Crystal  Space group  Case  Method  Remark  Result
InGaZnO4 quenched into the amorphous state at 3 K ps⁻¹  -  O atom (bonded to 1 In, 1 Ga and 2 Zn; 3.59 Å from the defect) at an O vacancy holding one H (charge -1; as H on metal; the missing O was bonded to 2 Ga and 2 Zn; nearest metals Ga at 1.6 Å, Zn at 1.7 Å, Zn at 2.0 Å, Ga at 2.5 Å and Zn at 3.4 Å)  HSE06 on r²SCAN geometries  such values missed their lab check; a learned potential made the glass; it may ionize in a larger cell; metals trap two of the electrons, and in HSE06 such forms are almost never as stable as charge +1; the sign means little, as η is near 1  quadrupole coupling C_Q of ¹⁷O -1.96 MHz
one Mn atom on a substrate-free InSe single layer with an isolated Se vacancy in the uppermost Se plane  -  -  HSE06+rVV10 on r²SCAN+rVV10 geometries  not checked against measurements; a trap on the path costs more to leave; from below, a trap on the path costs more to leave; assumes that the spin changes freely; leaving the opening costs more  barrier to pass through the sheet from where it lands (from above) 0.48 eV; barrier to pass through the sheet from where it lands (from below) 0.11 eV
AlNi  Pm-3m, no. 221  randomly distributed Sb_Al substitutional defects, 24% of Al sites, equivalent to 11.8 per 100 total lattice sites  LDA on PBEsol geometries  a cell changed shape, which a film might not allow  density of states at the Fermi level 0.36 states/(eV atom)
amorphous Ga-Zn oxide (Ga:Zn = 5:1)  -  Ga atom (bonded to 4 O; 3.52 Å from the defect) at an O vacancy holding one H (charge +1; as H on metal; the missing O was bonded to 2 Ga and 1 Zn; nearest metals Ga at 2.0 Å, Ga at 2.0 Å, Zn at 2.6 Å, Ga at 3.1 Å and Ga at 3.3 Å)  HSE06 on r²SCAN geometries  such values missed their lab check; a learned potential made the glass; the sign means little, as η is near 1  quadrupole coupling C_Q of ⁷¹Ga -10.1 MHz
gaseous Hf(OMe)4  -  name: tetramethoxohafnium  G0W0@ωB97X-D3(BJ)//ωB97X-D3(BJ)  not checked against measurements  binding energy of occupied level 1 (counted from the highest, with levels of like energy grouped) 10.0 eV; binding energy of occupied level 2 (counted from the highest, with levels of like energy grouped) 10.6 eV; binding energy of occupied level 3 (counted from the highest, with levels of like energy grouped) 11.2 eV; binding energy of occupied level 4 (counted from the highest, with levels of like energy grouped) 15.1 eV; binding energy of occupied level 5 (counted from the highest, with levels of like energy grouped) 15.2 eV; binding energy of occupied level 6 (counted from the highest, with levels of like energy grouped) 15.4 eV
Si–N bond cleavage in SiF3-N(CH3)SiH3 (a cluster model of SiCN) by HF2⁻ in aqueous solution  -  3 extra explicit H2O, [etchant] = 1 M, associative pathway  ωB97M-V/C-PCM//B3LYP-D4  this method missed its lab check; ωB97M-V's Si-N barriers are far below those from measured etch rates  Gibbs energy barrier at 25 °C (largest rise from the reactants or any minimum reached first) 33.6 kJ/mol; log10 of the Eyring rate per bond in s⁻¹ (25 °C, 1 mol/L of etchant) 6.9
α-GaN  -  complex formed by manganese on the gallium site and aluminum on the gallium site, charge +1, spin 3/2, about C1 symmetry, nucleus: Ga with 4 N at 1.93 to 2.00 Å, 3.21 Å from the atom with the most spin  r²SCAN on HSE06 geometries  the isotropic part lacks core polarization; in a test radical the isotropic part was over 25% off the all-electron value  isotropic ⁶⁹Ga hyperfine coupling a 25.5 MHz; axial ⁶⁹Ga hyperfine coupling b (A∥ = a + 2b) 1.75 MHz
NH4⁺-assisted cleavage by F⁻ of the Si–Ge bond in a Si(GeH3)3-GeH3 cluster representing SiGe in water  -  3 more waters included explicitly, 1 mol dm⁻³ etchant with its components already associated, proceeds associatively  PBE0-D3(BJ)/SMD//B3LYP-D4  this method missed its lab check  Gibbs energy of the product complex relative to the separated reactants (25 °C) 33.9 kJ/mol
β-Si3N4  -  complex formed by interstitial hydrogen and titanium on the silicon site, net spin moment: 1 μB for charge 0, 0 μB for charge -1, metastable defect configuration for charge -1  DFT (r2SCAN)  a lower electronic state was found; such barriers missed their lab check, and real ones can be far lower  classical capture barrier from the configuration-coordinate curves (electron capture at charge 0) 0.00 eV; Marcus capture barrier (electron capture at charge 0) 0.02 eV; classical capture barrier from the configuration-coordinate curves (hole capture at charge -1) 1.97 eV; Marcus capture barrier (hole capture at charge -1) 2.34 eV
isolated Ag(ads) on biaxially strained W(110) (ε = −3%, compressive)  -  -  r²SCAN+rVV10  -  distance to the nearest W atom (at its lowest site) 2.73 Å; height above the clean surface's outermost atom (at its lowest site) 2.24 Å; Bader charge (at its lowest site) -0.15 e; magnitude of its Hirshfeld spin moment (at its lowest site) 0.00 μB
monoclinic HfO2  P21/c, no. 14  complex formed by niobium on the hafnium site and barium on the hafnium site, charge -2, spin 1/2, about C1 symmetry, nucleus: Nb with 7 O at 1.92 to 2.38 Å, part of the defect and with the most spin  PBEsol on HSE06 geometries  transition-metal guests' couplings missed their lab check; much of the isotropic part may be the PAW potential's error; the PAW potential put a test molecule's isotropic part far off; the orbital term is left out, and may be large  isotropic ⁹³Nb hyperfine coupling a -147 MHz
(100) surface of β-ZrF4 with one ZrF4 unit added  -  reaction Zr* + F* + CH3COOH(g) → Zr(CH3COO)* + HF(g) at the added Zr atom (originally bonded to 6 F), 1.54 nm² slab cell  HSE06-D3(BJ)//r²SCAN+rVV10  not checked against measurements  reaction energy of the ligand's uptake -0.61 eV